Simulation summary

| crystal | space group | case | theory | remark | heat of formation [eV atom⁻¹] |
|---|---|---|---|---|---|
| HCoO2 | R-3m | - | HSE | doubtful: it includes the strain energy of another functional's geometry | -1.28 |
| Zr2RhNi6 | C2/m | - | GGA-PBEsol | - | -0.44 |
| La2Pd6Al | P-3m1 | - | GGA-PBEsol | - | -0.83 |
| ordered Hf0.5Zr0.5Se1.5Te0.5 | C2/m | - | r2SCAN+D3(BJ) | - | -1.42 |
| BeHg2Te3 | Cmc2_1 | - | MACE-MPA-0 (machine-learned potential) | - | -0.23 |
| Pb5STe2Se2 | Imm2 | - | HSE | - | -0.51 |
| K2MgGeS4 | C2 | - | r2SCAN+D3(BJ) | - | -1.30 |
| ScRhAu2 | I-4m2 | - | BLYP | doubtful: it includes the strain energy of another functional's geometry | -0.61 |
| Ru6Ge2Si | P-62m | - | GGA-PBEsol | - | -0.12 |
| Lu3Sb3TeO12 | P1 | - | rev-vdW-DF2 | - | -2.31 |
| MoIr4Rh2Ga | P4/mmm | - | vdW-DF-cx | doubtful: it includes the strain energy of another functional's geometry | -0.31 |
| ordered Pt3Si0.25Ge0.75 | P-42m | - | r²SCAN | - | -0.35 |
| Ga6PNAs3Sb | Pm | - | r²SCAN | - | -0.31 |
| ordered GaSe0.375S0.625 | Cm | - | r2SCAN+D3(BJ) | doubtful: it includes the strain energy of another functional's geometry | -0.76 |
| ordered In0.5Ga0.5S | P6_3mc | isolated sheet, 1 layer | r2SCAN+D3(BJ) | - | -0.70 |
| Co2NiCu3 | P3m1 | - | OFR2 | doubtful: it includes the strain energy of another functional's geometry | 0.08 |